Calculated properties

r²SCAN run on amorphous In-Ga-Zn oxide (In:Ga:Zn = 1:2:1), In atom (bonded to 6 O; 3.69 Å from the defect) at interstitial H (charge -1; as H on metal; nearest metals Ga at 1.6 Å, Zn at 2.2 Å, Zn at 2.6 Å, Ga at 3.1 Å and Ga at 3.2 Å) (remark: not checked against measurements; a learned potential made the glass; usually not the lowest form at this charge; includes a lasting rearrangement of the glass; without the cell's charged background, about 0.2 eV higher per unit of positive charge; with the core hole its sign may differ) finished: initial-state In 1s binding-energy shift (relative to its element's mean in the defect-free film) = 0.43 eV, initial-state In 1s binding-energy shift (relative to the same atom without the defect) = 0.58 eV